Relaxed structures from a DFT study of these cases:
- HfCl4 adsorbed on a full inhibitor layer of butyl(dimethylamino)dimethylsilane (bound by SiMe2(nBu)(NMe2) → SiC8H20N* + ½ H2; 1.9 per nm²) on bare Ru(0001)
- the reaction HfCl4 → HfCl3* + Cl* at a full inhibitor layer of butyl(dimethylamino)dimethylsilane (bound by SiMe2(nBu)(NMe2) → SiC8H20N* + ½ H2; 1.9 per nm²) on bare Ru(0001)
- the reaction HfCl4 → HfCl4* (between the inhibitors) at a full inhibitor layer of butyl(dimethylamino)dimethylsilane (bound by SiMe2(nBu)(NMe2) → SiC8H20N* + ½ H2; 1.9 per nm²) on bare Ru(0001)
- HfCl4 adsorbed on a full inhibitor layer of butyl(dimethylamino)dimethylsilane (bound by SiMe2(nBu)(NMe2) → SiC8H20N* + ½ H2; 1.9 per nm²), less one molecule per cell, on bare Ru(0001)

They can include metastable forms and reference structures, such as a clean host or a free molecule. Learned potentials proposed many of the starting structures, and made any amorphous part.

A slab (C24Cl4H60HfN3Ru100Si3), relaxed in r2SCAN+rVV10 with the first 50 atoms held:
195
Lattice="13.485 0 0 -6.7425 11.6784 0 0 0 27.5" pbc="T T F"
Ru 0 1.557 6
Ru 2.697 1.557 6
Ru 5.394 1.557 6
Ru 8.091 1.557 6
Ru 10.788 1.557 6
Ru -1.349 3.893 6
Ru 1.348 3.893 6
Ru 4.045 3.893 6
Ru 6.742 3.893 6
Ru 9.439 3.893 6
Ru -2.697 6.229 6
Ru 0 6.229 6
Ru 2.697 6.229 6
Ru 5.394 6.229 6
Ru 8.091 6.229 6
Ru -4.046 8.564 6
Ru -1.349 8.564 6
Ru 1.348 8.564 6
Ru 4.045 8.564 6
Ru 6.742 8.564 6
Ru -5.394 10.9 6
Ru -2.697 10.9 6
Ru 0 10.9 6
Ru 2.697 10.9 6
Ru 5.394 10.9 6
Ru 1.348 0.779 8.126
Ru 4.045 0.779 8.126
Ru 6.742 0.779 8.126
Ru 9.439 0.779 8.126
Ru 12.136 0.779 8.126
Ru 0 3.114 8.126
Ru 2.697 3.114 8.126
Ru 5.394 3.114 8.126
Ru 8.091 3.114 8.126
Ru 10.788 3.114 8.126
Ru -1.349 5.45 8.126
Ru 1.348 5.45 8.126
Ru 4.045 5.45 8.126
Ru 6.742 5.45 8.126
Ru 9.439 5.45 8.126
Ru -2.697 7.786 8.126
Ru 0 7.786 8.126
Ru 2.697 7.786 8.126
Ru 5.394 7.786 8.126
Ru 8.091 7.786 8.126
Ru -4.046 10.121 8.126
Ru -1.349 10.121 8.126
Ru 1.348 10.121 8.126
Ru 4.045 10.121 8.126
Ru 6.742 10.121 8.126
Ru 10.798 1.549 10.246
Ru 2.694 1.553 10.248
Ru 5.388 1.568 10.247
Ru 8.091 1.558 10.249
Ru 4.046 3.895 10.237
Ru -2.696 6.215 10.247
Ru -4.059 8.557 10.241
Ru -1.336 8.561 10.248
Ru 6.74 8.563 10.246
Ru 0.005 10.894 10.246
Ru -0.003 1.553 10.256
Ru -1.346 3.893 10.25
Ru 1.348 3.894 10.254
Ru 6.732 3.901 10.255
Ru 9.436 3.89 10.253
Ru -0.001 6.239 10.261
Ru 2.69 6.23 10.254
Ru 5.397 6.221 10.264
Ru 8.083 6.231 10.251
Ru 1.34 8.564 10.253
Ru 4.046 8.569 10.255
Ru -5.399 10.906 10.257
Ru -2.683 10.903 10.261
Ru 2.711 10.896 10.253
Ru 5.391 10.904 10.268
Ru 1.383 0.79 12.289
Ru 4.027 0.793 12.297
Ru 6.743 0.752 12.284
Ru 9.397 0.782 12.279
Ru 0.027 3.136 12.294
Ru 2.679 3.106 12.289
Ru 8.116 3.09 12.27
Ru 10.783 3.131 12.288
Ru -1.352 5.419 12.294
Ru 1.357 5.429 12.289
Ru 9.465 5.444 12.287
Ru 4.02 5.454 12.305
Ru -2.729 7.785 12.293
Ru 2.708 7.761 12.285
Ru 5.384 7.777 12.284
Ru 8.07 7.793 12.281
Ru -4.034 10.135 12.312
Ru -1.386 10.088 12.34
Ru 1.338 10.147 12.288
Ru 6.764 10.108 12.308
Ru 12.142 0.809 12.39
Ru 5.411 3.083 12.353
Ru 6.762 5.455 12.396
Ru 0.029 7.774 12.414
Ru 4.044 10.109 12.363
C -2.504 9.255 14.023
H -2.883 8.159 14.146
C 5.695 2.742 14.464
H 3.47 5.075 14.495
H -3.354 9.841 14.453
H 7.421 10.001 14.463
C 3.943 10.072 14.513
H 10.862 2.75 14.602
H 9.046 5.544 14.569
N 12.065 1.003 14.67
H 9.95 1.226 14.75
H 6.624 2.192 14.682
H -0.271 2.778 14.728
N 6.925 5.449 14.677
N -0.045 7.77 14.736
H 4.869 2.109 14.814
H 0.138 5.669 14.814
H 5.9 7.303 14.794
H 7.666 7.414 14.824
H 3.977 9.025 14.84
H 2.97 10.467 14.839
H 0.671 1.285 14.898
H 8.39 3.911 14.855
H -1.534 6.25 14.86
H 1.975 7.177 14.883
H 0.541 10.917 14.884
H 1.708 8.922 15.013
C 10.857 1.749 15.071
C 8.258 4.971 15.092
C -0.267 1.77 15.174
C -0.517 6.452 15.213
C 6.807 6.828 15.179
C 1.312 7.951 15.291
Si -1.131 9.13 15.276
Si 5.668 4.331 15.396
C 6.951 10.252 15.432
Si 5.248 11.012 15.397
C 4.01 5.213 15.456
H -0.974 11.504 15.467
H 2.191 3.077 15.56
H 4.17 6.292 15.552
C -0.221 10.722 15.652
H 6.882 9.317 15.994
H -5.824 10.898 15.958
H 10.825 1.899 16.159
H 8.407 5.123 16.168
H -0.321 1.888 16.264
H -0.497 6.4 16.31
H 6.799 6.856 16.28
H 1.305 7.858 16.388
H 8.483 0.776 16.5
H 3.585 2.649 16.524
C 2.687 3.275 16.519
C 3.078 4.746 16.584
H 2.161 5.349 16.569
H -2.566 7.699 16.72
H 4.659 8.449 16.866
C -1.917 8.562 16.895
H 6.911 1.357 16.994
C 0.366 10.904 17.052
C 7.687 0.625 17.239
C 6.191 4.116 17.204
H 1.152 10.162 17.24
C 4.811 11.28 17.227
H 7.166 3.636 17.305
H -2.541 9.366 17.296
H 3.746 11.53 17.291
Cl -2.552 4.562 17.484
H 12.088 0.486 17.598
H 3.552 4.942 17.553
H 1.539 1.819 17.666
C 1.798 2.88 17.69
H 0.866 3.454 17.689
H 5.469 3.477 17.719
H 6.22 5.067 17.747
H -1.181 8.302 17.661
H 3.27 9.07 17.723
C 4.334 8.83 17.84
H -0.402 10.732 17.815
H 6.17 9.89 18.194
C 5.096 10.108 18.176
C 8.214 0.881 18.643
H 2.303 3.076 18.64
H 3.942 6.85 18.646
Cl 8.514 7.307 18.595
H 8.704 1.855 18.719
H 8.945 0.122 18.939
C 4.51 7.748 18.895
H 5.561 7.463 18.994
H 4.835 10.402 19.201
Hf 10.112 5.782 19.264
H 7.404 0.86 19.376
H 4.172 8.097 19.874
Cl -1.646 6.827 20.371
Cl 9.105 4.308 20.709

A slab (C24Cl4H60HfN3Ru100Si3), relaxed in r2SCAN+rVV10 with the first 50 atoms held:
195
Lattice="13.485 0 0 -6.7425 11.6784 0 0 0 27.5" pbc="T T F"
Ru 0 1.557 6
Ru 2.697 1.557 6
Ru 5.394 1.557 6
Ru 8.091 1.557 6
Ru 10.788 1.557 6
Ru -1.349 3.893 6
Ru 1.348 3.893 6
Ru 4.045 3.893 6
Ru 6.742 3.893 6
Ru 9.439 3.893 6
Ru -2.697 6.229 6
Ru 0 6.229 6
Ru 2.697 6.229 6
Ru 5.394 6.229 6
Ru 8.091 6.229 6
Ru -4.046 8.564 6
Ru -1.349 8.564 6
Ru 1.348 8.564 6
Ru 4.045 8.564 6
Ru 6.742 8.564 6
Ru -5.394 10.9 6
Ru -2.697 10.9 6
Ru 0 10.9 6
Ru 2.697 10.9 6
Ru 5.394 10.9 6
Ru 1.348 0.779 8.126
Ru 4.045 0.779 8.126
Ru 6.742 0.779 8.126
Ru 9.439 0.779 8.126
Ru 12.136 0.779 8.126
Ru 0 3.114 8.126
Ru 2.697 3.114 8.126
Ru 5.394 3.114 8.126
Ru 8.091 3.114 8.126
Ru 10.788 3.114 8.126
Ru -1.349 5.45 8.126
Ru 1.348 5.45 8.126
Ru 4.045 5.45 8.126
Ru 6.742 5.45 8.126
Ru 9.439 5.45 8.126
Ru -2.697 7.786 8.126
Ru 0 7.786 8.126
Ru 2.697 7.786 8.126
Ru 5.394 7.786 8.126
Ru 8.091 7.786 8.126
Ru -4.046 10.121 8.126
Ru -1.349 10.121 8.126
Ru 1.348 10.121 8.126
Ru 4.045 10.121 8.126
Ru 6.742 10.121 8.126
Ru 5.384 1.561 10.247
Ru 4.043 3.896 10.23
Ru 9.441 3.892 10.248
Ru 2.697 6.226 10.248
Ru -4.061 8.555 10.241
Ru 4.037 8.558 10.248
Ru -5.398 10.903 10.243
Ru 0.004 10.889 10.242
Ru 2.685 10.902 10.242
Ru 0.001 1.548 10.259
Ru 10.796 1.549 10.252
Ru 2.697 1.554 10.253
Ru 8.101 1.551 10.252
Ru -1.349 3.889 10.253
Ru 1.347 3.89 10.252
Ru 6.736 3.903 10.252
Ru -2.697 6.219 10.251
Ru -0.001 6.236 10.254
Ru 5.398 6.214 10.274
Ru 8.079 6.226 10.258
Ru -1.337 8.563 10.253
Ru 1.342 8.566 10.256
Ru 6.752 8.572 10.253
Ru -2.679 10.901 10.261
Ru 5.402 10.909 10.253
Ru 9.432 0.75 12.286
Ru 1.38 0.781 12.292
Ru 4.003 0.792 12.303
Ru 6.73 0.761 12.301
Ru 0.016 3.131 12.291
Ru 2.695 3.099 12.297
Ru 5.438 3.074 12.334
Ru 8.096 3.074 12.295
Ru 10.791 3.137 12.287
Ru -1.356 5.412 12.293
Ru 1.374 5.417 12.283
Ru 4.014 5.441 12.296
Ru 9.462 5.446 12.293
Ru -2.729 7.79 12.298
Ru 2.696 7.753 12.286
Ru 5.393 7.784 12.29
Ru 8.087 7.786 12.291
Ru -4.053 10.133 12.3
Ru 1.348 10.134 12.295
Ru 4.026 10.105 12.296
Ru 12.148 0.826 12.405
Ru 6.751 5.466 12.411
Ru 0.042 7.766 12.4
Ru -1.389 10.08 12.35
Ru 6.688 10.105 12.356
C 6.671 2.532 14.066
C -2.408 9.239 14.068
C 5.385 9.696 14.062
H 7.802 2.731 14.182
H -2.828 8.155 14.158
H 4.25 9.964 14.155
H 6.571 1.508 14.486
H 5.396 8.684 14.494
H -3.234 9.831 14.517
H 3.756 4.473 14.625
N 12.185 0.895 14.743
N 6.868 5.354 14.724
H 0.127 5.57 14.695
N 0.031 7.678 14.713
H 10.556 2.234 14.791
H 8.838 4.531 14.792
H -1.515 6.217 14.823
H 8.754 6.302 14.752
H 10.093 0.524 14.868
H 0.638 1.759 14.932
H -0.7 2.917 14.858
H 2.02 6.987 14.851
H 5.185 6.597 15.029
H 1.849 8.749 14.954
H 0.601 10.85 14.95
H -5.084 11.339 15.03
H 6.768 7.41 15.118
C 10.831 1.258 15.212
C 8.281 5.397 15.158
C -0.479 6.361 15.151
C -0.386 1.942 15.257
Si 6.065 3.819 15.274
C 1.402 7.8 15.256
Si -1.035 9.024 15.309
Si 5.952 10.929 15.333
H 3.86 2.929 15.385
C 6.216 6.501 15.377
C 4.21 3.969 15.493
C -0.065 10.553 15.773
C -5.725 10.891 15.794
H -0.836 11.34 15.799
H -5.421 9.843 15.895
H 1.639 4.573 16.018
H -0.429 6.257 16.243
H 10.792 1.327 16.308
H 8.349 5.435 16.251
H -0.424 1.992 16.356
H 1.399 7.721 16.353
H 6.231 6.396 16.471
H 8.414 0.733 16.716
H -2.55 7.605 16.678
H 3.907 10.634 16.69
C 3.642 4.569 16.781
H 3.781 5.657 16.777
H 5.156 8.439 16.806
H -5.551 11.39 16.752
C 2.155 4.263 16.933
C -1.836 8.404 16.903
C 4.979 10.589 16.921
H 2.025 3.176 16.993
H 7.779 3.158 17.001
C 6.748 3.517 17.007
H 1.584 9.912 17.024
C 0.692 10.542 17.105
Cl 10.9 4.397 17.306
H -2.395 9.22 17.371
C 7.847 0.265 17.531
H 6.139 2.77 17.519
H 6.941 0.864 17.644
H 6.702 4.426 17.617
H -1.116 8.032 17.637
C 5.292 9.23 17.552
H 4.176 4.199 17.665
H 5.163 11.385 17.655
H 6.346 9.186 17.851
H 0.081 10.099 17.9
C 1.528 4.929 18.149
H 1.633 6.017 18.1
H 0.462 4.702 18.227
H 3.365 8.892 18.439
Cl 8.576 7.213 18.558
H 4.703 6.751 18.677
H 2.837 11.422 18.726
C 8.65 0.307 18.821
C 4.415 8.901 18.758
H 8.907 1.333 19.096
H 2.009 4.597 19.073
Hf 10.087 5.561 19.128
C 4.77 7.567 19.402
H 4.499 9.704 19.498
H 1.342 11.552 19.65
H 5.791 7.579 19.79
H 4.1 7.33 20.23
Cl -1.622 6.446 20.295
Cl 8.998 4.067 20.494

A slab (C24H60N3Ru100Si3), relaxed in r2SCAN+rVV10 with the first 50 atoms held:
190
Lattice="13.485 0 0 -6.7425 11.6784 0 0 0 27.5" pbc="T T F"
Ru 0 1.557 6
Ru 2.697 1.557 6
Ru 5.394 1.557 6
Ru 8.091 1.557 6
Ru 10.788 1.557 6
Ru -1.349 3.893 6
Ru 1.348 3.893 6
Ru 4.045 3.893 6
Ru 6.742 3.893 6
Ru 9.439 3.893 6
Ru -2.697 6.229 6
Ru 0 6.229 6
Ru 2.697 6.229 6
Ru 5.394 6.229 6
Ru 8.091 6.229 6
Ru -4.046 8.564 6
Ru -1.349 8.564 6
Ru 1.348 8.564 6
Ru 4.045 8.564 6
Ru 6.742 8.564 6
Ru -5.394 10.9 6
Ru -2.697 10.9 6
Ru 0 10.9 6
Ru 2.697 10.9 6
Ru 5.394 10.9 6
Ru 1.348 0.779 8.126
Ru 4.045 0.779 8.126
Ru 6.742 0.779 8.126
Ru 9.439 0.779 8.126
Ru 12.136 0.779 8.126
Ru 0 3.114 8.126
Ru 2.697 3.114 8.126
Ru 5.394 3.114 8.126
Ru 8.091 3.114 8.126
Ru 10.788 3.114 8.126
Ru -1.349 5.45 8.126
Ru 1.348 5.45 8.126
Ru 4.045 5.45 8.126
Ru 6.742 5.45 8.126
Ru 9.439 5.45 8.126
Ru -2.697 7.786 8.126
Ru 0 7.786 8.126
Ru 2.697 7.786 8.126
Ru 5.394 7.786 8.126
Ru 8.091 7.786 8.126
Ru -4.046 10.121 8.126
Ru -1.349 10.121 8.126
Ru 1.348 10.121 8.126
Ru 4.045 10.121 8.126
Ru 6.742 10.121 8.126
Ru 5.385 1.559 10.246
Ru 4.043 3.896 10.229
Ru 9.441 3.893 10.247
Ru 2.697 6.227 10.249
Ru -4.061 8.555 10.241
Ru 4.036 8.557 10.249
Ru -5.398 10.903 10.24
Ru 0.005 10.888 10.242
Ru 2.686 10.901 10.243
Ru 0 1.548 10.259
Ru 8.101 1.55 10.253
Ru 10.796 1.549 10.252
Ru 2.696 1.555 10.253
Ru -1.349 3.889 10.253
Ru 1.347 3.889 10.252
Ru 6.737 3.904 10.251
Ru -2.697 6.22 10.251
Ru 0 6.236 10.256
Ru 5.399 6.214 10.276
Ru 8.078 6.226 10.259
Ru -1.336 8.563 10.253
Ru 1.341 8.565 10.258
Ru 6.752 8.572 10.253
Ru -2.678 10.901 10.26
Ru 5.401 10.909 10.253
Ru 9.432 0.748 12.286
Ru 1.378 0.78 12.292
Ru 4.003 0.792 12.3
Ru 6.729 0.763 12.304
Ru 0.017 3.131 12.292
Ru 2.693 3.099 12.296
Ru 5.437 3.074 12.33
Ru 8.098 3.075 12.295
Ru 10.79 3.137 12.286
Ru -1.356 5.41 12.293
Ru 1.375 5.418 12.284
Ru 4.015 5.441 12.296
Ru 9.463 5.445 12.294
Ru -2.731 7.792 12.297
Ru 2.695 7.754 12.289
Ru 5.395 7.782 12.291
Ru 8.086 7.784 12.292
Ru -4.052 10.133 12.297
Ru -1.389 10.083 12.347
Ru 1.349 10.132 12.297
Ru 4.027 10.102 12.299
Ru 12.143 0.828 12.406
Ru 6.754 5.463 12.416
Ru 0.036 7.763 12.405
Ru 6.69 10.106 12.351
C 6.672 2.516 14.055
C -2.411 9.26 14.066
C 5.403 9.697 14.06
H 7.801 2.728 14.18
H -2.835 8.18 14.159
H 4.268 9.954 14.162
H 6.583 1.489 14.474
H 5.432 8.686 14.495
H -3.235 9.857 14.51
H 3.732 4.433 14.584
N 12.164 0.894 14.747
N 6.866 5.328 14.746
H 0.007 5.551 14.712
N -0.018 7.661 14.729
H 10.481 2.163 14.805
H 8.833 4.502 14.824
H -1.614 6.255 14.816
H 8.752 6.268 14.79
H 10.09 0.437 14.896
H 0.582 1.831 14.928
H -0.801 2.934 14.88
H 1.942 6.898 14.892
H 0.631 10.831 14.927
H 5.184 6.574 15.035
H 1.835 8.665 14.968
H -5.069 11.449 14.975
H 6.766 7.383 15.14
C 10.8 1.203 15.228
C 8.277 5.366 15.196
C -0.58 6.361 15.161
C -0.445 1.969 15.264
Si 6.044 3.794 15.263
C 1.352 7.737 15.282
Si -1.046 9.039 15.318
Si 5.986 10.94 15.314
H 3.845 2.897 15.363
C 6.211 6.475 15.394
C 4.185 3.942 15.46
C -5.681 10.958 15.736
H -5.334 9.921 15.802
C -0.024 10.543 15.762
H -0.779 11.346 15.808
H 1.592 4.51 15.986
H 10.773 1.272 16.324
H 8.341 5.398 16.292
H -0.549 6.258 16.253
H -0.473 2.003 16.365
H 1.338 7.678 16.381
H 6.213 6.369 16.489
H 8.418 0.744 16.745
C 3.603 4.551 16.735
H 3.719 5.642 16.708
H -2.638 7.73 16.742
H 4.989 8.419 16.708
H -5.51 11.44 16.704
H 4.003 10.668 16.79
C 2.123 4.218 16.9
C -1.871 8.487 16.922
C 5.084 10.557 16.935
H 2.015 3.129 16.972
H 7.711 3.113 17.031
C 6.677 3.457 17.005
H 1.665 9.91 16.963
C 0.758 10.512 17.081
C 5.367 9.141 17.441
H -2.365 9.355 17.372
H 6.057 2.687 17.469
H 6.449 8.967 17.506
C 7.879 0.231 17.55
H 4.145 4.212 17.626
H 6.597 4.347 17.638
H 6.959 0.799 17.7
H -1.174 8.088 17.664
H 5.366 11.291 17.703
H 0.174 10.025 17.871
C 1.499 4.885 18.117
H 1.579 5.973 18.051
H 0.44 4.634 18.219
H 4.629 6.666 18.547
H 3.654 8.959 18.728
H 2.907 11.402 18.703
C 8.701 0.25 18.83
C 4.739 8.818 18.793
H 2.005 4.577 19.036
H 8.926 1.272 19.144
C 5.046 7.395 19.245
H 6.126 7.225 19.29
H 5.096 9.536 19.54
H 1.42 11.442 19.648
H 4.632 7.182 20.231

A slab (C24Cl4H60HfN3Ru100Si3), relaxed in r2SCAN+rVV10 with the first 50 atoms held:
195
Lattice="13.485 0 0 -6.7425 11.6784 0 0 0 27.5" pbc="T T F"
Ru 0 1.557 6
Ru 2.697 1.557 6
Ru 5.394 1.557 6
Ru 8.091 1.557 6
Ru 10.788 1.557 6
Ru -1.349 3.893 6
Ru 1.348 3.893 6
Ru 4.045 3.893 6
Ru 6.742 3.893 6
Ru 9.439 3.893 6
Ru -2.697 6.229 6
Ru 0 6.229 6
Ru 2.697 6.229 6
Ru 5.394 6.229 6
Ru 8.091 6.229 6
Ru -4.046 8.564 6
Ru -1.349 8.564 6
Ru 1.348 8.564 6
Ru 4.045 8.564 6
Ru 6.742 8.564 6
Ru -5.394 10.9 6
Ru -2.697 10.9 6
Ru 0 10.9 6
Ru 2.697 10.9 6
Ru 5.394 10.9 6
Ru 1.348 0.779 8.126
Ru 4.045 0.779 8.126
Ru 6.742 0.779 8.126
Ru 9.439 0.779 8.126
Ru 12.136 0.779 8.126
Ru 0 3.114 8.126
Ru 2.697 3.114 8.126
Ru 5.394 3.114 8.126
Ru 8.091 3.114 8.126
Ru 10.788 3.114 8.126
Ru -1.349 5.45 8.126
Ru 1.348 5.45 8.126
Ru 4.045 5.45 8.126
Ru 6.742 5.45 8.126
Ru 9.439 5.45 8.126
Ru -2.697 7.786 8.126
Ru 0 7.786 8.126
Ru 2.697 7.786 8.126
Ru 5.394 7.786 8.126
Ru 8.091 7.786 8.126
Ru -4.046 10.121 8.126
Ru -1.349 10.121 8.126
Ru 1.348 10.121 8.126
Ru 4.045 10.121 8.126
Ru 6.742 10.121 8.126
Ru 5.385 1.554 10.238
Ru 4.045 3.897 10.237
Ru 9.438 3.897 10.221
Ru 4.041 8.551 10.241
Ru -5.391 10.894 10.232
Ru -2.685 10.892 10.249
Ru -0.002 10.882 10.248
Ru 5.406 10.906 10.205
Ru -0.002 1.559 10.251
Ru 2.701 1.563 10.258
Ru 8.11 1.558 10.253
Ru 10.793 1.559 10.258
Ru -1.332 3.877 10.261
Ru 1.353 3.895 10.254
Ru 6.736 3.91 10.252
Ru -2.701 6.233 10.251
Ru 0.002 6.239 10.265
Ru 2.693 6.226 10.261
Ru 5.401 6.216 10.282
Ru 8.065 6.225 10.284
Ru -4.055 8.562 10.253
Ru -1.346 8.557 10.25
Ru 1.339 8.558 10.254
Ru 6.756 8.568 10.258
Ru 2.691 10.905 10.253
Ru 1.36 0.749 12.298
Ru 4.003 0.767 12.288
Ru 6.746 0.79 12.272
Ru 12.174 0.765 12.306
Ru 2.732 3.123 12.295
Ru 5.433 3.062 12.322
Ru 8.075 3.1 12.278
Ru 10.806 3.137 12.348
Ru 4.015 5.438 12.293
Ru -1.362 5.456 12.275
Ru 1.389 5.457 12.292
Ru 9.431 5.471 12.289
Ru 2.701 7.746 12.279
Ru -2.736 7.806 12.298
Ru 5.402 7.788 12.299
Ru 8.11 7.789 12.309
Ru -4.07 10.108 12.278
Ru -1.376 10.143 12.341
Ru 1.349 10.121 12.273
Ru 4.07 10.118 12.26
Ru 9.464 0.749 12.352
Ru 0.047 3.11 12.386
Ru 6.699 5.443 12.436
Ru 0.02 7.809 12.395
Ru 6.688 10.106 12.372
C 6.727 2.41 13.963
C 5.429 9.653 14.102
H 7.809 2.786 14.152
H 4.338 10.01 14.171
H 6.79 1.352 14.332
Cl -2.649 4.648 14.257
H 5.338 8.554 14.321
H -5.543 11.502 14.258
C -1.558 10.502 14.449
H -2.852 7.317 14.537
H 2.345 8.249 14.482
H 1.44 9.808 14.538
Hf 11.799 1.924 14.669
N 0.239 8.047 14.677
H -2.588 10.783 14.722
Cl 9.629 0.589 14.82
Cl 0.295 3.412 14.847
H 3.598 3.894 14.798
H -0.911 11.313 14.803
N 6.449 5.135 14.875
H 1.261 6.218 14.93
C 1.486 8.779 14.936
H 4.499 5.99 14.951
H 1.542 1.385 15.098
H -0.496 6.108 15.109
H 8.117 6.418 15.051
C 1.189 0.365 15.224
H 3.853 2.239 15.234
H 8.494 4.705 15.245
Si 5.953 3.44 15.311
C 0.371 6.724 15.326
H 5.841 7.094 15.283
C 5.474 6.081 15.438
Si -1.166 8.972 15.396
H 8.138 9.077 15.39
C 7.76 5.473 15.472
C -2.597 7.792 15.5
C 4.096 3.265 15.55
N -0.185 0.34 15.796
H -3.487 8.337 15.815
Si 6.021 10.262 15.776
H -4.85 11.513 15.877
H 1.693 8.858 16.011
H -2.425 6.98 16.211
C 7.499 9.227 16.265
H 0.484 6.827 16.414
H 3.889 8.198 16.397
H 5.356 5.933 16.523
H 7.685 5.571 16.564
H 7.175 8.244 16.61
H 7.892 3.03 16.84
H 3.831 10.719 16.845
Cl 10.922 2.694 16.866
C 6.805 2.959 16.912
H 2.494 3.899 16.854
C 3.522 3.527 16.952
H 0.261 10.173 16.958
H 6.569 1.91 17.117
C -0.6 9.512 17.122
H -5.392 9.671 17.068
C 4.695 10.093 17.097
C -0.024 0.794 17.214
H 0.416 1.793 17.215
C 4.245 8.648 17.332
H -2.182 10.995 17.267
H 2.868 1.53 17.379
H 4.076 4.324 17.462
H 5.101 8.04 17.647
H 12.502 0.847 17.715
H 2.439 6.6 17.669
H -0.226 8.675 17.727
H 0.648 0.12 17.756
C 3.499 2.294 17.85
H 6.476 3.543 17.777
H 4.5 1.858 17.912
H -3.207 8.796 17.937
C -1.65 10.295 17.926
H 5.088 10.487 18.04
H 2.286 9.122 18.084
C 3.151 8.52 18.386
C 2.73 7.073 18.611
C -2.665 9.421 18.653
H -1.145 10.923 18.671
H -4.17 10.973 18.829
H 3.554 6.485 19.025
C 2.989 2.607 19.248
H 1.99 3.049 19.215
H 1.886 6.996 19.299
H -2.128 8.728 19.312
H 3.503 8.958 19.326
C -3.654 10.247 19.465
H 3.646 3.325 19.747
H 2.94 1.712 19.871
H -4.41 9.622 19.945
H -3.142 10.812 20.248
